First-principles data

- CrGaSe3 (Cmc21), sheet, 2 layers: SOGGA magnetic moment 0.60 Bohr magnetons per atom
- Cu5Si (Cm): r2SCAN meta-GGA mean density of states in a window of roughly ±0.4 eV centred on E_F 0.281 states/eV per atom
- AuGa(11-20) (No. 194), 9.6 Å thick layer: HSE06 hybrid DFT calculated energy gap 0.00 eV; vs expt.: bulk AuGa (B31, Pnma): band gap 0 eV (a metal, no gap)
- PtPdSi2 (Pmc21): DFT (PBEsol) formation energy -0.68 eV per atom
- Ta4W2Mo3(10-10) (No. 164), 15.6 Å thick layer: HSE06 hybrid DFT vacuum work function 4.03 eV
- CaZn2Si2(100) (No. 139), 4.2 Å thick layer: DFT-LDA (remark: doubtful: it includes the strain energy of another functional's geometry) surface formation energy 1.08 J/m²
- Ta2Pt (I4/mmm), (101) surface, 13.7 Å film: r2SCAN meta-GGA average nearest-neighbor distance ⟨d_NN⟩ 2.759 angstrom, slab thickness d between the centres of the outermost atoms 12.46 angstrom, smallest interatomic separation 2.674 angstrom
- Hf5N4 (No. 166): r²SCAN+SOC mean density of states in a window of roughly ±0.4 eV centred on E_F 0.402 states/eV per atom
- PdSbF6(001) (No. 225), 4.2 Å thick layer: WC (remark: doubtful: this method may have relaxed the cell to another structure than the given one) surface formation energy 0.20 J/m²
- K2Pt (Fm-3m), (111) surface, 8.6 Å film: vdW-DF3-opt1 (remark: doubtful: it includes the strain energy of another functional's geometry) surface formation energy 0.24 J/m²
- zirconium germanate(110) (No. 141), 11.9 Å thick layer: MS0 conduction band minimum below the vacuum level 3.68 eV
- Hf2TiSe2Te4 (No. 12): rVV10 cell volume per atom 28.8 Å3/atom
- FeB-type titanium monoboride, O incorporated on the B sublattice (OB), substituted fraction x = 1/16: HSE06 hybrid DFT mean density of states in a window of roughly ±0.4 eV centred on E_F 0.332 states/eV per atom
- Zr8Cu(100) (No. 139), 4.7 Å thick layer: PET-OMat-S (machine-learned potential) surface formation energy 1.60 J/m²
- ZrTi2TaGe2 (No. 99), Mn incorporated on the Ti sublattice (MnTi), substituted fraction x = 1/8: r²SCAN+rVV10 (remark: doubtful: the cells may be in different spin or electronic states, so their differences needn't come from the stated change) mean density of states in a window of roughly ±0.4 eV centred on E_F 0.539 states/eV per atom
- RhPt3Sb8(0001) (No. 148), 3.7 Å thick layer: DFT (PBEsol) surface formation energy 0.72 J/m²
- Co2Cu2Al(10-11) (No. 166), 4.4 Å thick layer: DFT (PBEsol) magnetic moment 0.50 Bohr magnetons per atom
- Ga3PAsSb (No. 8): PET-MAD-S 1.6 (machine-learned potential) isotropic shear modulus μ (Hill approximation) 39.69 GPa, Young's modulus (Voigt–Reuss–Hill average) 98.17 GPa, Voigt-Reuss-Hill Poisson ratio ν_VRH 0.237, empirically predicted hardness H_V 5.993 GPa
- Co2Pd4Ni5 (No. 12): HSE06 hybrid DFT (remark: doubtful: the cells may be in different spin or electronic states, so their differences needn't come from the stated change) cell volume per atom 13.2 Å3/atom
- Ag5Pb2O6 (No. 162), neutral He at an interstitial site (He_i), simulation box of 39 atoms: r2SCAN meta-GGA largest host-atom relaxation distance 0.935 angstrom
- FeAlF6 (No. 163), neutral Fe monovacancy (VFe), relative to the pure elements, supercell of 48 atoms: HSE06 hybrid DFT (remark: doubtful: it includes the strain energy of another functional's geometry) formation energy E_f 14.67 eV
- GaAl4P4As(010) (No. 8), 5.8 Å thick layer: r2SCAN meta-GGA surface formation energy 1.04 J/m²
- Ta3Mo5 (No. 107), neutral Mo-on-Ta antisite defect (MoTa) (next to 10 Mo and 4 Ta), 32-atom supercell, Mo-rich conditions: r2SCAN meta-GGA formation energy E_f -0.39 eV
- BaMgBiF (P4/nmm), (100) surface, 9.3 Å film: r²SCAN+D3(BJ)-ATM conduction band minimum below the vacuum level 2.14 eV
- BaAu3TlIn2 (No. 6): SevenNet-l3i5 (machine-learned potential) polycrystalline shear wave velocity 0.954 km s⁻¹, θ_D^el 108.5 K
- hexagonal zirconium monoxide, Mg incorporated on the Zr sublattice (MgZr) (6-fold site), substituted fraction x = 1/18: r²SCAN+SOC (remark: doubtful: it includes the strain energy of another functional's geometry) substitution energy 1.50 eV
- scandium monoxide(11-20) (No. 166), 9.8 Å thick layer: DFT-LDA (remark: doubtful: it includes the strain energy of another functional's geometry) surface formation energy 1.30 J/m²
- SrPtAu11 (No. 2), Ni incorporated on the Au sublattice (NiAu) (next to 11 Au, 1 Pt and 1 Sr), substituted fraction x = 1/22: r2SCAN meta-GGA (remark: doubtful: the result may have an error that comes from the set-up or the analysis) average distance from the dopant site to its 13 nearest neighbors 3.100 angstrom
- Ca2ZnNAs (No. 11): DFT (PBEsol) directionally averaged hole effective mass (harmonic mean) 0.201 m₀, isotropic shear modulus μ (Hill approximation) 40.68 GPa, Young's modulus (Voigt–Reuss–Hill average) 101.2 GPa, Voigt-Reuss-Hill Poisson ratio ν_VRH 0.244, speed of sound (longitudinal, polycrystalline) 5.426 km s⁻¹
- CaCu4Si3 (No. 123): r²SCAN+SOC mean density of states in a window of roughly ±0.4 eV centred on E_F 0.350 states/eV per atom
- UB2O6, Be substituting for B in a sheet, 1 in 6: r2SCAN meta-GGA (remark: doubtful: the cell isn't fully relaxed) conduction band minimum below the vacuum level 8.05 eV
- Ti2NiPtGe2 (No. 115): DFT-LDA θ_D^el 396.3 K